{"formula": "MFM capacitor at V = 0 (film: Pca21 Hf0.5Zr0.5O2 (001), both electrodes: Cu (110))", "case": "ferroelectric: ordered alloy, 8 cation layers, single domain, electrodes: FCC Cu strained to the ferroelectric, interfaces: abrupt, polarization reference: cubic fluorite", "xc": "RPBE on r2SCAN+rVV10 geometries", "remark": "not checked against measurements", "out-of-plane E-field in the film (negative if depolarizing) [MV/cm]": 2.6}
{"formula": "short-circuited CoSi2(001)/Hf0.5Zr0.5O2(001)/CoSi2(001) capacitor with a ferroelectric Pca2_1 film and Si-terminated electrodes", "case": "8 cation planes thick, ordered alloy, fluorite-type CoSi2 strained to fit the film, abrupt single-domain model, polarization counted from cubic fluorite, with 1/2 O removed and 1/2 N added for each outermost cation at its top interface, polarized toward the top interface", "xc": "r2SCAN+rVV10", "remark": "not checked against measurements; the electrode is strained by up to 5.1%", "out-of-plane E-field in the film (negative if depolarizing) [MV/cm]": 2.4}